DFT results

Task: estimate the MS1 result for the (100) surface of Al2PAs (Pmn21) (7.9 Å film).
Answer: electron affinity 3.71 eV

Q: What does DFT-HSE06 give for Cd2Pb8SSe6Te3 (Pm, monoclinic)?
A: The theoretical band gap is 0.93 eV.

Q: What does DFT-PBEsol give for Nb5Ru6Pd (Immm)?
A: The energy of formation is -0.22 eV/atom.

Q: What does DFT-PBEsol give for a lithium dopant on a cobalt site (site 3 of 3) in tricobalt tellurate (R3, rhombohedral) (1 in 12) (remark: not the ground state)?
A: The lattice constant a is 5.112 Å, the lattice constant c is 13.76 Å, the mean distance from the doped site to its 6 nearest neighbours is 2.162 Å and the change in volume per atom is -0.807 %.

Q: What does optB88-vdW give for a film with its surfaces parallel to the (100) planes of CaCu4Mg2 (about 8 Å thick (on the ordered crystal's own axes)) (remark: doubtful)?
A: The density of states within about 0.2 eV of the Fermi level is 0.329 states/eV per atom.

Q: What does DFT (LDA) give for SrTe3 (P-421m, tetragonal) (remark: doubtful: it includes the strain energy of another functional's geometry)?
A: The energy of formation is -0.83 eV/atom.

Task: estimate the DFT-HSE06 result for a (010)-oriented surface of AlGa3N6Sc2 (Cmmm, orthorhombic) (12.8 Å film).
Answer: surface energy 0.84 J/m2

Q: What does DFT-r2SCAN give for Au3Ag2 (P4/m)?
A: The lattice constant a is 6.489 Å and the lattice constant c is 4.129 Å.

Q: What does DFT-HSE06 give for a (11-20)-oriented surface of B2PSb (R3m, rhombohedral) (10.4 Å film) (remark: doubtful: it includes the strain energy of another functional's geometry)?
A: The surface energy is 1.22 J/m2.

Task: estimate the rVV10 result for Mo3WSe4S4 (Cm).
Answer: energy of formation -0.76 eV/atom

Q: What does r2SCAN+SOC give for a neutral yttrium-on-platinum antisite defect (5-fold site) in CuGe4Pt3Y2 (P-4m2, tetragonal) (30-atom cell, from the pure elements) (remark: doubtful: it includes the strain energy of another functional's geometry)?
A: The defect formation energy is 2.88 eV.

Task: estimate the PBEsol+DMFT result for a nanosheet of HfS6VZr (P312, trigonal) (2 layers).
Answer: largest lasting moment of a d shell in the paramagnet 1.083 μB, largest instantaneous moment of a d shell 1.914 μB and mass enhancement of the quasiparticles 2.000

Q: What does DFT-r2SCAN give for a carbon dopant on a nitrogen site in BCaNRu (P4/nmm, tetragonal) (1 in 8)?
A: The substitution energy is 3.50 eV.

Task: estimate the PET-OMAD-S (machine-learned potential) result for SrYPb6 (Fm-3m).
Answer: shear modulus (Hill average) 17.10 GPa, Young's modulus (Hill average) 45.59 GPa, highest zone-centre vibration of the computed cell 129.9 cm⁻¹, energy of mixing from YPb3 and SrPb3 in the Pm-3m structure -4.261 meV/atom, Poisson's ratio (Hill average) 0.333 and longitudinal speed of sound in a polycrystal 2.591 km/s

Task: estimate the DFT-PBEsol result for a neutral Au vacancy in Pd9Au2Ag (P4/mmm) (24-atom cell).
Answer: density of states within about 0.4 eV of the Fermi level 1.202 states/eV per atom

Task: estimate the DFT-r2SCAN result for As2GaIn2Sb (P-3m1, trigonal).
Answer: elastic constant C33 99.99 GPa, elastic constant C44 37.29 GPa, Poisson's ratio (Hill average) 0.314, longitudinal speed of sound in a polycrystal 3.915 km/s, transverse speed of sound in a polycrystal 2.039 km/s and elastic Debye temperature 237.8 K

Q: What does DFT-r2SCAN give for B20 CoGe (P213)?
A: The volume is 12.0 Å³/atom.

Task: estimate the DFT-HSE06 result for Cd3Hg2S4Se (Imm2, orthorhombic).
Answer: density 5.943 g/cm³, mean distance to the nearest neighbour 2.563 Å, lattice constant a 4.213 Å, lattice constant b 21.06 Å, lattice constant c 5.957 Å and mean distance from Se to its 4 nearest neighbours 2.648 Å

Task: estimate the DFT-HSE06 result for C3HfNbV (P3m1, trigonal).
Answer: density of states within about 0.2 eV of the Fermi level 0.213 states/eV per atom

Q: What does DFT-PBEsol give for a (100)-oriented surface of Al2Ga3P3Sb2 (Imm2, orthorhombic) (8.1 Å film)?
A: The ionization energy is 5.13 eV.

Q: What does DFT-PBEsol give for a (001) film of Ag4Cu (about 9 Å thick ({111} on the underlying cubic axes))?
A: The density of states within about 0.2 eV of the Fermi level is 0.315 states/eV per atom.

Q: What does DFT (LDA) give for a germanium dopant on a boron site in AlBGaN3 (P21, monoclinic) (1 in 6)?
A: The net spin moment of the cell is 0.926 μB and the largest spin moment on one atom is 0.337 μB.

Q: What does DFT-PBEsol give for a (010)-oriented surface of IrSiY2 (Amm2, orthorhombic) (8.3 Å film)?
A: The surface energy is 1.45 J/m2.

Q: What does PET-OMat-S (machine-learned potential) give for a neutral germanium-on-chromium antisite defect in CrGeNi (Cmcm, orthorhombic) (24-atom cell, from the pure elements)?
A: The defect formation energy is 1.01 eV.